Simulation summary

an isolated pair of neutral Mg and Hf atoms (lowest electronic state found) was studied in scalar-relativistic r2SCAN, where its energy of the next electron configuration found above the lowest (1.3 Å apart) equals 0.27 eV, its energy of the next electron configuration found above the lowest (1.4 Å apart) equals 0.01 eV, its energy of the next electron configuration found above the lowest (1.5 Å apart) equals 0.05 eV, its energy of the next electron configuration found above the lowest (1.6 Å apart) equals 0.11 eV, its energy of the next electron configuration found above the lowest (1.8 Å apart) equals 0.04 eV and its energy of the next electron configuration found above the lowest (2 Å apart) equals 0.22 eV.
Within ωB97X-D3(BJ), the post-reaction complex of the silylation Al(CH3)2Cl + Si2H6 → Al(SiH3)(CH3)2 + SiH3Cl in the gas phase (2S+1 = 1) is found to have a Al-Cl distance (bond that the reaction breaks) of 2.60 Å, a Al-Cl Mayer bond order (bond that the reaction breaks) of 0.28, a Si-Si distance (bond that the reaction breaks) of 3.71 Å, a Si-Si Mayer bond order (bond that the reaction breaks) of 0.03, a Al-Si distance (bond that the reaction forms) of 2.46 Å and a Al-Si Mayer bond order (bond that the reaction forms) of 0.87.
Within DFT (r2SCAN), the (100) surface plane of hafnium oxide (P21/c, no. 14) (baddeleyite structure, axes a < b < c, β = 100°, 20.2 Å slab, relaxed in the 1×1 cell, cut between atomic planes 0.72 Å apart, with O outermost on both sides, for the outermost O atom) is found to have an outward displacement from the bulk site of -0.06 Å, a lateral displacement from the bulk site of 0.18 Å, a Bader charge of -1.21 e and a shortest O-Hf distance of 1.953 Å.
Within ωB97X-D3(BJ), the transition state of the gas-phase oxygen transfer RhCl(CO)2 + N2O → RhOCl(CO)2 + N2 (singlet pathway) is found to have a N-O distance (breaking bond) of 1.69 Å, a N-O Mayer bond order (breaking bond) of 0.45, a Rh-O distance (forming bond) of 1.91 Å and a Rh-O Mayer bond order (forming bond) of 0.78.